[WC] LiPd2 [Fd-3m, #227], neutral vacancy on the Li sublattice (VLi), supercell of 24 atoms: electronic DOS in a window of about ±0.4 eV centered on the Fermi energy = 0.544 states/eV per atom
[r²SCAN+SOC] cubic perovskite BaNbO3 [Pm-3m, #221], Re substituting for Nb (ReNb), on 1 of 8 sublattice sites (remark: doubtful): electronic DOS in a window of about ±0.4 eV centered on the Fermi energy = 0.248 states/eV per atom